DFT results

Within harmonic transition-state theory on optB88-vdW//rev-vdW-DF2, Al(CH<sub>3</sub>)I<sub>2</sub>* → AlI<sub>2</sub>* + CH<sub>3</sub>* on Mo(321) (remark: the same calculation in rev-vdW-DF2 missed its lab check on barriers; a bond is so stretched that an adsorbate may be little more than its pieces; only an estimate, as no saddle converged; a reactant or product has no intact minimum) is found to have a log10 of the reverse rate coefficient in s⁻¹ per surface site at 300 °C, for unit coverages of the reacting species of 5.3. The reaction Si-O + HBr → Si-Br + H-O of one molecule with one Si-O bond in porous OSG (SiCOH) with CH3/Si = 2/3 (Si<sub>27</sub>C<sub>18</sub>O<sub>45</sub>H<sub>54</sub> cell) (at one 1.64 Å bond picked for a low transition state, with the attacked Si bonded to 3 O and 1 C, and the leaving O to 2 Si at an angle of 128° to the bond, in the product) was studied in r2SCAN+rVV10 (remark: the glass is a bond-switching model), where its interatomic distance from the attacked Si center to the leaving-group O equals 3.23 Å, its distance from the molecule-derived Br to the attacked Si site equals 2.24 Å, its Br(molecule)–H(transferred) distance equals 2.97 Å and its leaving O–transferred H separation equals 0.97 Å. Within transition-state theory on r2SCAN+rVV10, the reaction O-H* + Hf(NMe2)4 → O-Hf(NMe2)3* + HNMe2 (Hf(NMe2)4 = tetrakis(dimethylamido)hafnium) at a full inhibitor layer of (dimethylamino)trimethylsilane (bound by SiMe3(NMe2) + H* → SiC3H9* + C2H7N; 2.5 per nm²), less one molecule per cell, on amorphous HfO2 with 6.7 OH per nm² (1.19 nm² cell, gas at 10 Pa) (remark: not checked against measurements; from a constrained structure, not a true saddle; one patch of a glass that a learned potential made; with estimated vibrations) is found to have a log10 of the prefactor of the reaction from the adsorbed state in s⁻¹ at 250 °C of 9.9, a common logarithm of the forward reaction rate coefficient (per second, from the adsorbed state) at 250 °C of 11.6, a log10 of the backward rate constant (s⁻¹) at 250 °C of 12.9 and a lg of the reactive collision probability at the surface at 250 °C of 0.0. Within PBEsol, anatase TiO<sub>2</sub> co-doped with 1 Al and 1 Sb on Ti sites per 8 formula units (lowest arrangement found, stress-free, space group P-42m, the ideal anatase cell's axes a ≤ b, single domain at 0 K and fixed strain) (remark: the same calculation in r2SCAN+rVV10 missed its lab check) is found to have a Tr(ε<sub>static</sub>)/3 of 33.2, a static κ along the a axis of 40.4, a static relative permittivity along the b axis of 40.4 and a static permittivity ε<sub>c</sub> of 18.8. Within r2SCAN + T-matrix, the Au<sub>Ga</sub> defect in ZnInGaO<sub>4</sub> in No. 160 (ordered model, neutral) (remark: not checked against measurements; the real, disordered material conducts heat much less well) is found to have a frequency of resonant phonon scattering of 1.7 THz. Within rev-vdW-DF2//r2SCAN+rVV10, bis(cyclopentadienyl)cobalt adsorbed on a full inhibitor layer of bis(dimethylamino)dimethylsilane (bound by SiMe2(NMe2)2 + H* → SiC4H12N* + C2H7N; 2.1 per nm²), less one molecule per cell, on a-SiO<sub>2</sub> with a surface OH coverage of 4.1 per nm² (1.45 nm² cell) (remark: not checked against measurements; one patch of a glass that a learned potential made; the reference layer relaxed to a lower form; the slab has a lower form) is found to have an adsorption energy for molecular (undissociated) adsorption, negative if favorable of -0.61 eV. the aqueous conversion of [Zr(HPO4)(OH)2(H2O)3] (pentagonal bipyramidal, singlet, ligand bound by 2 phosphoryl O, protonated at phosphoryl O) to [Zr(HPO4)(OH)2(H2O)3] (octahedral, singlet, ligand bound by 1 phosphoryl O, protonated at phosphoryl O) (ligand, in any protonation state: phosphate) was studied in r2SCAN-D4/SMD//B3LYP-D4 with no outer waters (remark: not checked against measurements), where its standard ΔG at 25 °C equals 5.2 kJ mol⁻¹. Within optB88-vdW//r2SCAN+rVV10, the reaction [C5H7O2]* + Mo(C6H6)2 → [C5H7O2]Mo(C6H6)* + C6H6 at a full inhibitor layer of acetylacetone (enol) (bound by Hacac + OH* → C5H7O2* + H2O; 3.6 per nm²) on amorphous Al2O3 with 7.2 OH per nm² (1.11 nm² cell) (remark: not checked against measurements; from a constrained structure, not a true saddle; one patch of a glass that a learned potential made; the slab has a lower form; the top may be a constrained point on the way into the layer; the true top may be higher) is found to have an E<sub>TS</sub> − E<sub>IS</sub>, with the adsorbed state as initial state (IS) of 1.75 eV.